Simulation summary

trigonal BaSbTeO<sub>6</sub> [P312, #149]
functional: r²SCAN
bulk resistivity times mean free path along the axis where the product is largest: 387 ×10⁻¹⁶ Ω m²
transport spin polarization P<sub>t</sub>: -45 %

orthorhombic WFe<sub>2</sub>B<sub>4</sub> [Immm, #71]
functional: r²SCAN
imaginary part of the interband dielectric function at 0.5 eV: 57
imaginary part of the interband dielectric function at 0.75 eV: 40
imaginary part of the interband dielectric function at 1 eV: 36
imaginary part of the interband dielectric function at 1.25 eV: 30
imaginary part of the interband dielectric function at 1.5 eV: 26
imaginary part of the interband dielectric function at 2 eV: 25

trigonal V<sub>3</sub>Cr<sub>8</sub>Al [P3m1, #156]
functional: r²SCAN
V<sub>zz</sub> at the Al nucleus: 0.17 ×10²¹ V/m²
EFG asymmetry parameter η at the Al site: 0.00
Al NQCC (absolute value): 0.605 MHz
maximum aluminum nuclear quadrupole resonance (NQR) frequency: 0.181 MHz

monoclinic Ba<sub>2</sub>DyPaS<sub>6</sub> [P2<sub>1</sub>/c, #14]
functional: r2SCAN+rVV10
formation energy per atom: -2.3 eV per atom

tetragonal GaSn<sub>2</sub>Ge [I-42d, #122]
functional: r²SCAN
plasma frequency ω<sub>p</sub>: 4.28 eV
r.m.s. Fermi speed: 6.38 ×10⁵ m/s
ρλ: 19.2 ×10⁻¹⁶ Ω m²
ω<sub>p</sub>,min: 4.17 eV
largest principal plasma frequency: 4.51 eV
ρλ product along the best axis: 18.1 ×10⁻¹⁶ Ω m²

trigonal NaPbNpBr<sub>6</sub> [P-31c, #163]
functional: r2SCAN+rVV10 shifted to the HSE06 gap
photon energy at which the direct absorption coefficient reaches 1 μm⁻¹: 4.66 eV
calculated absorption threshold measured from the band-gap energy: 1.06 eV
photon energy at which the direct absorption coefficient reaches 10 μm⁻¹: 4.92 eV
direct optical absorption coefficient α at λ = 589 nm: 0.00 per μm
ideal solar cell efficiency η (thickness L = 0.5 μm, direct absorption): 0.1 %

monoclinic C<sub>26</sub>H<sub>20</sub>N<sub>2</sub> [C2, #5]
functional: r2SCAN+rVV10
hole effective mass along c: 2.2 m₀
hole effective mass along [010]: 28 m₀

tetragonal Cu<sub>8</sub>Sb [I4/mmm, #139]
functional: r²SCAN
bulk modulus B: 141 GPa

monoclinic RbClF<sub>4</sub> [C2/c, #15]
functional: HSE06
calculated minimum direct band gap: 5.67 eV
calculated band-gap energy (incl. SOC): 5.64 eV

orthorhombic LaIrSe<sub>3</sub> [Pnma, #62]
functional: r²SCAN
energy separation between the two highest valence bands: 0.00 eV

cubic Mg<sub>3</sub>Ir<sub>2</sub>Al [Fd-3m, #227]
functional: r²SCAN
CIE L*: 78
CIE 1976 a* coordinate: 2
colour coordinate b*: 0.00
C*: 2

orthorhombic CsVO<sub>2</sub>(NO<sub>3</sub>)<sub>2</sub> [P2<sub>1</sub>2<sub>1</sub>2<sub>1</sub>, #19]
functional: r²SCAN
V NQCC (absolute value): 9.73 MHz
maximum vanadium nuclear quadrupole resonance (NQR) frequency: 1.97 MHz